φ-In2Ag, -2% biaxial strain parallel to (001) / r2SCAN meta-GGA (remark: doubtful: the k-mesh, or the interpolation on it, may be too coarse) / E(ε) − E(0): 6.141 meV atom⁻¹
Na2ThP2 [P-3m1], +4.5% uniaxial strain along [0001], other dimensions held / r2SCAN meta-GGA / E(ε) − E(0): 8.580 meV atom⁻¹ / applied uniaxial stress (σ > 0 for tension): 2.217 GPa
ZnHg6S2Se5 [R3m, no. 160], sheared by +3.38% between the [0001] and [1-100] axes / r2SCAN meta-GGA / E(ε) − E(0): 1.285 meV atom⁻¹ / σ_shear: 0.444 GPa
SiO2 [P6322], +2.25% shear strain between [11-20] and [1-100] / r2SCAN+D4 / E(ε) − E(0): -0.013 meV atom⁻¹ / σ_shear: 0.612 GPa
ordered Mg0.75Zn0.25O [Pmmm, no. 47], uniaxial strain ε = -3% along [010] / r2SCAN meta-GGA / E(ε) − E(0): 7.403 meV atom⁻¹ / applied uniaxial stress (σ > 0 for tension): -8.641 GPa
ordered Mg0.2Zn0.8Se0.6Te0.4 [Cm, no. 8], biaxially strained by +2% in the (001) plane, cell otherwise fixed / PET-MAD-S 1.6 (machine-learned potential) / E(ε) − E(0): 7.050 meV atom⁻¹ / average in-plane stress (tensile positive): 2.124 GPa
ordered Ge0.75Si0.25 [Pmma, no. 51], biaxially strained by +3% in the (010) plane, cell otherwise fixed / PET-MAD-S 1.6 (machine-learned potential) / E(ε) − E(0): 20.04 meV atom⁻¹ / average in-plane stress (tensile positive): 4.503 GPa
CuPN2 [I-42d, no. 122], -1.6% biaxial strain parallel to (110) / r2SCAN meta-GGA / E(ε) − E(0): 6.667 meV atom⁻¹ / average in-plane stress (tensile positive): -7.083 GPa
InAlP2 [P-4m2], +3% biaxial strain in the (001) plane / GFN1-xTB (tight binding) / E(ε) − E(0): 10.58 meV atom⁻¹ / average in-plane stress (tensile positive): 2.315 GPa
HgCuAgGeSe4 [I-4, no. 82], +1% biaxial strain parallel to (100) / DFT-LDA / E(ε) − E(0): 0.525 meV atom⁻¹ / average in-plane stress (tensile positive): 0.367 GPa
ZnBeTe2 [R3m, no. 160], +3% biaxial strain parallel to (0001) / PET-OMAD-S (machine-learned potential) / E(ε) − E(0): 15.08 meV atom⁻¹ / average in-plane stress (tensile positive): 3.048 GPa
ZnMg2O3 [I4/mmm, no. 139], +1.6% strain along [001], no Poisson relaxation / AM05 / E(ε) − E(0): 1.991 meV atom⁻¹ / applied uniaxial stress (σ > 0 for tension): 3.961 GPa
HgBaSe2 [Amm2, no. 38], uniaxial strain ε = +2% along [100] / DFT (PBEsol) / E(ε) − E(0): 1.852 meV atom⁻¹ / applied uniaxial stress (σ > 0 for tension): 0.980 GPa
cuprite (cuprous oxide), sheared by +1.5% between the [110] and [001] axes / r2SCAN meta-GGA / E(ε) − E(0): 0.059 meV atom⁻¹ / σ_shear: 0.098 GPa
LN-type zinc metastannate, uniaxial strain ε = +1.5% along [1-100] / rigid-ion Morse (force field) / E(ε) − E(0): 1.884 meV atom⁻¹ / applied uniaxial stress (σ > 0 for tension): 3.637 GPa
AlB3N4 [Cm, no. 8], uniaxial strain ε = -0.8% along [100] / vdW-DF-C09 / E(ε) − E(0): 0.344 meV atom⁻¹ / applied uniaxial stress (σ > 0 for tension): -1.643 GPa
wurtzite-derived Zn2PN3, +2% strain along [100], no Poisson relaxation / DFT (PBEsol) / E(ε) − E(0): 4.220 meV atom⁻¹ / applied uniaxial stress (σ > 0 for tension): 6.422 GPa
half-Heusler PtTiGe, biaxially strained by +1.6% in the (001) plane, cell otherwise fixed / DFT (PBEsol) / E(ε) − E(0): 8.818 meV atom⁻¹ / average in-plane stress (tensile positive): 5.403 GPa
NaSbSe2 [R-3m], +0.75% biaxial strain in the (11-20) plane / PBEsol+D3(BJ) / E(ε) − E(0): 0.749 meV atom⁻¹ / average in-plane stress (tensile positive): 0.640 GPa
beta′-molybdenum trioxide [P21/c, no. 14], +1% biaxial strain parallel to (001) / DFT (PBEsol) / E(ε) − E(0): 0.646 meV atom⁻¹ / average in-plane stress (tensile positive): 0.763 GPa
ordered Si0.5Ge0.5 [R-3m, no. 166], +2% biaxial strain parallel to (11-20) / DFT (PBEsol) / E(ε) − E(0): 9.491 meV atom⁻¹ / average in-plane stress (tensile positive): 3.470 GPa
PdO2 (palladium dioxide) [P63mc, no. 186], +1.5% biaxial strain parallel to (0001) / PET-OMat-S+D3(BJ) (machine-learned potential) / E(ε) − E(0): 5.372 meV atom⁻¹ / average in-plane stress (tensile positive): 4.918 GPa
SrGeF6 (strontium hexafluorogermanate) [Fm-3m, no. 225], -1.2% biaxial strain parallel to (111) / rev-vdW-DF2 / E(ε) − E(0): 0.727 meV atom⁻¹ / average in-plane stress (tensile positive): -0.398 GPa
BaGa [R-3m], +3% uniaxial strain along [11-20] / HISS / E(ε) − E(0): 5.463 meV atom⁻¹ / applied uniaxial stress (σ > 0 for tension): 1.628 GPa
NiRh5 [P4/mmm, no. 123], uniaxial strain ε = +1% along [001] / MACE-MPA-0 (machine-learned potential) / E(ε) − E(0): 1.000 meV atom⁻¹ / applied uniaxial stress (σ > 0 for tension): 2.360 GPa
Au2Cs3I [Immm, no. 71], uniaxial strain ε = -2% along [001] / DFT (PBEsol) / E(ε) − E(0): 0.444 meV atom⁻¹ / applied uniaxial stress (σ > 0 for tension): -0.143 GPa
Mn (manganese) [R-3m, no. 166], biaxially strained by +2% in the (0001) plane, cell otherwise fixed / MEAM (force field) / E(ε) − E(0): 9.072 meV atom⁻¹ / average in-plane stress (tensile positive): 5.494 GPa
Al2LaSi2 [P-3m1, no. 164], +1% biaxial strain parallel to (0001) / PET-MAD-S 1.6 (machine-learned potential) / E(ε) − E(0): 1.674 meV atom⁻¹ / average in-plane stress (tensile positive): 1.213 GPa
ordered ZnSe0.6S0.2Te0.2 [Cm, no. 8], -1% biaxial strain parallel to (001) / DFT-LDA / E(ε) − E(0): 1.373 meV atom⁻¹ / average in-plane stress (tensile positive): -0.970 GPa
Al4P3Sb [Amm2], +1% uniaxial strain along [100] / r2SCAN meta-GGA / E(ε) − E(0): 0.832 meV atom⁻¹ / applied uniaxial stress (σ > 0 for tension): 1.184 GPa
BaAl2O4 (barium aluminate) [C2, no. 5], -3.6% strain along [001], no Poisson relaxation / rigid-ion Morse (force field) (remark: doubtful) / E(ε) − E(0): 5.800 meV atom⁻¹ / applied uniaxial stress (σ > 0 for tension): -2.164 GPa
AgPd2W [P4/mmm, no. 123], -0.75% biaxial strain parallel to (001) / MACE-MPA-0 (machine-learned potential) / E(ε) − E(0): 1.477 meV atom⁻¹ / average in-plane stress (tensile positive): -1.992 GPa